Crystal	Space group	Theory	Remark	Result
As2 Ge1 La6 Te3	C2/m	r2SCAN+rVV10	metallic, and in good metals electrons carry most of the heat	Pugh's ratio B/G 1.76; longitudinal sound velocity 4.23 km s⁻¹; sound velocity v_T (shear mode) 2.40 km s⁻¹; mean acoustic wave velocity 2.67 km s⁻¹; Debye temperature 251 K; minimum lattice thermal conductivity κ_min 0.50 W/m-K
Ag4 As4 Ba3	Immm	r2SCAN+rVV10	-	average volume per atom 24.4 Å^3/atom
Al5 Co2 Zr4	P2/m	r²SCAN	-	g(E_F) 0.44 per eV per atom
C5H5Br5	P21/c	HSE	-	calculated band gap 4.85 eV